First-principles data

Crystal & Case & Functional & Remark & Result \\
\hline
thermally activated (plasma-free) ALD of CoSi on CoSi(100) exposing both Co and Si, exposures in the order CoH(PF$_3$)$_4$, SiH$_4$, H$_2$ & doses: 10 Pa for 2 s then 100 Pa for 10 s then 100 Pa for 10 s, with 5 s purges & a mean-field microkinetic model on r2SCAN+rVV10//rev-vdW-DF2 (worse than guessing on published processes) & this model missed its lab check; growth from the precursor alone may be false; some by-products' volatility is assumed; the slab's lower magnetic state isn't used; no growth of CoSi, with solid SiP favoured; that may be false, as this functional puts deposition too far uphill & net Co deposition per ALD cycle at 100 °C 0.00 atoms/nm²; net Si deposition per ALD cycle at 100 °C 0.00 atoms/nm²; net Co deposition per ALD cycle at 200 °C 0.00 atoms/nm²; net Si deposition per ALD cycle at 200 °C 0.00 atoms/nm²; net Co deposition per ALD cycle at 300 °C 0.00 atoms/nm²; net Si deposition per ALD cycle at 300 °C 0.00 atoms/nm² \\
thermal-mode ALD of CoSi$_2$, step 1 CoCl$_2$, step 2 SiH$_2$Cl$_2$, on the Si-terminated CoSi$_2$(111) growth surface & doses: 10 Pa for 2 s then 100 Pa for 10 s, with 5 s purges & a mean-field microkinetic model on RPBE//rev-vdW-DF2 (worse than guessing on published processes) & this model missed its lab check; growth from the precursor alone may be false; some by-products' volatility is assumed; saturation is unsure, as dense layers rebuild the surface; self-limited growth, off the film's composition & net Co deposition per ALD cycle at 400 °C 0.27 atoms/nm²; net Si deposition per ALD cycle at 400 °C 0.00 atoms/nm² \\